{"compound": "Al1 N1", "system": "Mg_Al-Ca_Al, charge 0, spin 1, about Cs symmetry, nucleus: Mg with 4 N at 2.00 to 2.06 Å, part of the defect, 3.3 Å from the atom with the most spin", "method": "hybrid DFT (HSE06)", "remark": "the ground state is unsure; the isotropic part lacks core polarization", "²⁵Mg A-tensor eigenvalue closest to zero [MHz]": 1.84, "²⁵Mg A-tensor eigenvalue ranked second by absolute value [MHz]": 2.37, "²⁵Mg principal hyperfine coupling constant of largest magnitude [MHz]": 2.47}
{"compound": "Mg1 O1", "system": "Zn_Mg, charge +1, spin 1/2, about D2h symmetry, nucleus: Mg with 6 O at 2.06 to 2.23 Å, 2.23 Å from the atom with the most spin, mean of 2 alike", "method": "hybrid DFT (HSE06)", "remark": "the isotropic part lacks core polarization", "²⁵Mg A-tensor eigenvalue closest to zero [MHz]": 1.05, "²⁵Mg A-tensor eigenvalue ranked second by absolute value [MHz]": 1.87, "²⁵Mg principal hyperfine coupling constant of largest magnitude [MHz]": 1.87}
{"compound": "rutile TiO2", "system": "Va_O-Mg_Ti, charge +1, spin 1/2, about C1 symmetry, nucleus: Mg with 5 O at 1.95 to 2.02 Å, part of the defect, 2.0 Å from the atom with the most spin", "method": "hybrid DFT (HSE06)", "remark": "this charge is never the stable one; the isotropic part lacks core polarization", "²⁵Mg A-tensor eigenvalue closest to zero [MHz]": 2.87, "²⁵Mg A-tensor eigenvalue ranked second by absolute value [MHz]": 3.69, "²⁵Mg principal hyperfine coupling constant of largest magnitude [MHz]": 3.78}